DFT results

Compound  Symmetry  Case  Theory  Remark  Result  measured
Fe3Co2  P4/mmm  (110) surface, 7.9 Å film  GGA-PBEsol  -  surface formation energy 2.74 J/m^2  -
(100) stannite copper cadmium germanium sulfide surface  -  10.9-Å-thick slab  GGA-PBEsol  -  surface formation energy 0.84 J/m^2  -
Ti2Ir5Rh  I4/mmm  -  PET-MAD-S 1.6 (machine-learned potential)  -  shear modulus (VRH average) 172.1 GPa; aggregate Young's modulus Y (VRH) 421.1 GPa; largest normal-mode wavenumber at the simulation cell's Brillouin-zone center 226.1 cm^-1; mixing energy relative to TiIr3 and TiRh3 in the Pm-3m structure -2.160 meV/atom; Voigt-Reuss-Hill Poisson ratio ν_VRH 0.223; longitudinal sound velocity vl (polycrystalline) 5.353 km s⁻¹  -
(11-20) NiPtO3 surface  R-3  10.3-Å-thick slab  HSE  not the ground state  calculated bandgap energy 0.94 eV  -
(100) SrNi2P2 surface  I4/mmm  7.8-Å-thick slab  GGA-PBEsol  -  WF 3.78 eV  -
BaPt2Zn4  P4_2/mnm  -  MACE-MPA-0 (machine-learned potential)  -  elastic stiffness c44 32.34 GPa; Voigt-Reuss-Hill Poisson ratio ν_VRH 0.357; longitudinal sound velocity vl (polycrystalline) 3.282 km s⁻¹; vt (polycrystal) 1.549 km s⁻¹; elastic-constant Debye temperature TD 194.0 K  -
Au2In  I4/mmm  Pd_Au center, 1 out of 18  optPBE-vdW  -  energy of substitution -0.38 eV  -
CaYO2Cl  C2/m  S_Cl center, 1 out of 6  r2SCAN+D3(BJ)-ATM  -  net spin magnetisation per cell 1 μ_B; largest local spin magnetic moment μ_spin 0.643 μ_B  -
Pd5AuAg2  Pbam  neutral Au_Pd center (site 1 of 3), 32 atoms per supercell, pure elements as reference  HSE  doubtful: it includes the strain energy of another functional's geometry  E_f -0.07 eV  -
titanium disilicide (TiSi2)  P3_212  As_Ti center, 1 out of 9  GGA-PBEsol  -  DOS near EF (about ±0.4 eV) 0.421 states/eV per atom  -
barium tungstate (BaWO4)  C2/c  Co_W center, 1 out of 4  r²SCAN  -  energy of substitution 8.80 eV  -
Sc3C  R-3m  neutral C vacancy, 36-atom cell  HSE  -  DOS near EF (about ±0.4 eV) 0.881 states/eV per atom  -
(010) ordered Ga0.75Al0.25N surface  Cm  6.3-Å-thick slab  r²SCAN  -  calculated bandgap energy 2.42 eV  Ga0.75Al0.25N (alloy): optical gap = 4.2 eV (film, nanostructure, 10 K, approximate absorption edge, waveguide layer in GaN quantum dot heterostructure, photoluminescence excitation)
lutetium orthovanadate (LuVO4)  P2/c  (001) face, 7.6-Å-thick slab  HISS  -  IP 9.14 eV  -
stannite copper zinc germanium selenide  -  Mn_Ge center, 1 out of 4  GAM  doubtful: the moment doesn't fit the electron count, so bands are partly filled on this k-mesh  net spin magnetisation per cell 3.137 μ_B; largest local spin magnetic moment μ_spin 4.247 μ_B  -
Mn2CoNi  C2/m  -  r²SCAN  -  bulk modulus 292 GPa  -
(001) Sc3Hf2N4 surface  C2/m  20.2-Å-thick slab  GGA-PBEsol  -  surface formation energy 2.21 J/m^2  -
ordered Sb2S0.5Te2.5  C2/m  -  HSE06+D3  -  calculated bandgap energy 0.26 eV  -
ordered GaTe0.25S0.75  Cm  two-dimensional (2D) nanosheet, 1-layer slab  LDA  doubtful  electron affinity χ 3.89 eV  -
L10 manganese aluminum  -  Ga_Al center, 1 out of 16  r2SCAN+rVV10  -  DOS near EF (about ±0.4 eV) 0.518 states/eV per atom; electron spin polarization in an energy window around EF -39.03 %; net spin magnetisation per cell 41.99 μ_B; largest local spin magnetic moment μ_spin 2.822 μ_B  -
(11-20) KGeO6I surface  P312  5.0-Å-thick slab  r2SCAN+rVV10  -  electron affinity χ 4.47 eV  -
(010) SrCa2Te3 surface  Immm  6.4-Å-thick slab  r²SCAN  -  electron affinity χ 2.54 eV  -
BaGaSnSb3  P2_1/m  neutral v_Sb center (next to 3 Sn), 24 atoms per supercell, pure elements as reference  LDA  doubtful: it includes the strain energy of another functional's geometry  E_f 1.50 eV  -
(11-20) InSnBi surface  P3m1  6.8-Å-thick slab  r2SCAN+SOC  doubtful  DOS near EF (about ±0.2 eV) 0.333 states/eV per atom  -
Ga4TeSeS2  Cm  -  r2SCAN+D3(BJ)  -  formation energy per atom -0.64 eV atom⁻¹  -
ordered Ca2NCl0.5I0.5  R-3m  -  HSE  -  a-axis lattice constant 3.728 Å; cell length c 41.67 Å; D_calc 3.482 g/cm3; average nearest-neighbor distance 2.632 Å; shortest interatomic distance d_min 2.466 Å  -
(110) ZnHfN2 surface  I-42d  8.3-Å-thick slab  EV93  -  electron affinity χ 2.41 eV  -
ZrPtSSe3  Pm  -  HSE06+D3  -  electron effective mass m* 0.45 m0  -
YGa6Al  P4/mmm  neutral v_Ga center (site 1 of 2), 64 atoms per supercell, pure elements as reference  PET-OMAD-S (machine-learned potential)  -  E_f 0.65 eV  -
(100) Rb2PBr5 surface  I4mm  19.3-Å-thick slab  r²SCAN  -  calculated bandgap energy 2.53 eV  -
SrTaF7  P2_1/m  -  r2SCAN+rVV10+SOC  -  volume 12.8 Å^3/atom  -
ZrGe2N4  R3m  In_Ge center (3-fold site), 1 out of 8  LDA  doubtful: it includes the strain energy of another functional's geometry  energy of substitution 1.25 eV  -